First-principles data

formula; space group; theory; result; expt.
Ac2ZnO4; Pnma; HSE06; "calculated least direct gap 3.90 eV; calculated band gap with spin-orbit coupling 3.75 eV; density 7.37 g/cm³; energy above competing phases 12 meV/atom"; -
CaMgCd2Te4; I-4; HSE06; calculated band gap 2.49 eV; -
LaPd2; Pnma; r2SCAN; "density 9.07 g/cm³; energy above competing phases 65 meV/atom; cohesive energy 4.84 eV/atom; states at Fermi level 0.42 per eV per atom"; -
Y2NiRhAs2; Pmc21; r2SCAN; volume 18.0 Å³/atom; -
NaReN2; P6_3/mmc; HSE06; calculated band gap 0.72 eV; -
Cs2BaZn4Ga4Sb8O32; P1; r2SCAN; bulk modulus 121 GPa; -
YAlC; Cmcm; r2SCAN; "shear modulus 74 GPa; Young's modulus 181 GPa"; -
MgZnHfO4; P4_122; HSE06; calculated band gap 5.33 eV; -
Li2Mg5Ga4Te12; I-4; r2SCAN; "shear modulus 15 GPa; Young's modulus 39 GPa"; -
LuSc2WRu4 (11-20) surface; R-3m; r2SCAN; work function 4.08 eV; -
B-niobium pentoxide; C2/c; HSE06; calculated band gap 4.07 eV; Nb2O5 (phase not stated): band gap 3.4 eV (approximate)
PdV2F12; P-1; r2SCAN+U+rVV10; barrier to sliding 7.13 meV/Å²; -
Cu3Sn; P6_3/mmc; r2SCAN+rVV10; net moment 0.00 μB/atom; -
MgCo3B2; P6/mmm; r2SCAN; bulk modulus 217 GPa; -
Ba3HfSn2O9 (101) surface; P4/mmm; r2SCAN; surface energy 1.37 J/m2; -
ScSbO3; R-3; r2SCAN+rVV10; "shear modulus 26 GPa; Young's modulus 65 GPa"; -